compound & symmetry & case & theory & result \\
\hline
CsRbLi2Zn2O4 & C222, #21 & - & PBEsol & lowest zone-center optical phonon frequency (negative if imaginary) 46.31 cm-1; direction-averaged optical dielectric constant 3.774; directionally averaged long-wavelength refractive index 1.943 \\
intermetallic ScAgGa & P-6m2, #187 & -0.75% strain applied along the [1-100] axis & HISS & lowest zone-center optical phonon frequency (negative if imaginary) 96.36 cm-1 \\
α-Bi2SeO5 & Aem2, #39 & - & rVV10 & lowest zone-center optical phonon frequency (negative if imaginary) 11.05 cm-1 \\
scandium lead titanium oxide Sc2PbTiO6 & R3, #146 & - & MACE-MPA-0 (machine-learned potential) & lowest zone-center optical phonon frequency (negative if imaginary) 74.22 cm-1 \\
magnesium platinum silver germanide Mg4PtAgGe2 & P-6m2, #187 & - & PBEsol & lowest zone-center optical phonon frequency (negative if imaginary) -40.21 cm-1 \\
intermetallic CaSn2 & Cmcm, #63 & - & HSE06 & lowest zone-center optical phonon frequency (negative if imaginary) 32.87 cm-1 \\
La2ZrN3 & P-3m1 & - & PET-OMAD-S (machine-learned potential) & lowest zone-center optical phonon frequency (negative if imaginary) 59.50 cm-1 \\
Li2MgHgF6 & R3 & +3% uniaxial strain along [0001] & PBEsol & lowest zone-center optical phonon frequency (negative if imaginary) 97.89 cm-1; direction-averaged optical dielectric constant 2.532; directionally averaged long-wavelength refractive index 1.591; double refraction (n_e − n_o) -0.007 \\
CoRu3 & C2/m & - & PBEsol & lowest zone-center optical phonon frequency (negative if imaginary) 120.4 cm-1 \\
SiSb2Se4 & R-3m, #166 & - & r2SCAN+rVV10 & lowest zone-center optical phonon frequency (negative if imaginary) -54.88 cm-1 \\
D1a WNi4 & - & +2% strain applied along the [100] axis & CHGNet 0.3.0 (machine-learned potential) & lowest zone-center optical phonon frequency (negative if imaginary) 111.4 cm-1 \\
anti-ThCr2Si2-type Gd2BiO2 & - & biaxial ε_∥ = +1%, (001) plane & r2SCAN & lowest zone-center optical phonon frequency (negative if imaginary) 52.47 cm-1 \\
K2CaCd2Te4 & C2/m & - & r2SCAN & lowest zone-center optical phonon frequency (negative if imaginary) 41.37 cm-1; direction-averaged optical dielectric constant 5.433; directionally averaged long-wavelength refractive index 2.331 \\
Zn2Ge2P3Sb & C2 & - & PBEsol & lowest zone-center optical phonon frequency (negative if imaginary) 73.72 cm-1 \\
iridium platinum germanide IrPtGe & F-43m, #216 & - & HSE06 & lowest zone-center optical phonon frequency (negative if imaginary) 174.6 cm-1 \\
intermetallic BaAg2 & P6/mmm, #191 & - & HSE06 & lowest zone-center optical phonon frequency (negative if imaginary) 66.12 cm-1 \\